r2SCAN run on CePt2Si2 (P4/nmm), (111) surface finished: surface formation energy = 1.42 J/m2
r2SCAN run on PbY4S2 (Cmcm) finished: mass per unit volume = 5.88 g cm⁻³, E_compound − E_competing phases = 26 meV per atom, cohesive energy = 5.16 eV atom⁻¹, N(EF) = 0.79 per eV per atom
the study of adsorption in HSE06 (starting from r2SCAN+rVV10's structures) run on ordered GeTe0.75Se0.25 (P2/c), (010) surface (remark: at this coverage) finished: HSE06 ΔE_ads(S) = 0.65 eV, E_ads(O) − E_ads(S) (HSE06) = 0.92 eV
r2SCAN run on AlPd6Nb (P4/mmm), (001) surface finished: surface formation energy = 1.75 J/m2